| Compound | Symmetry | Theory | Result |
|---|---|---|---|
| cesium lithium chromium oxide Cs₂LiCrO₄ | No. 9 | r2SCAN+U | mean spins with what they induce (Cr) 1 μB |
| CsTiGeI₆ | No. 5 | r2SCAN+U+rVV10 | electron density of states mass 5.2 m_e; effective density of conduction states at 300 K 3e+20 per cm³; distance to the next conduction band of its spin 0.07 eV; distance to the conduction bottom of the other spin 0.74 eV; hole mass 2.0 m_e; hole density of states mass 1.7 m_e |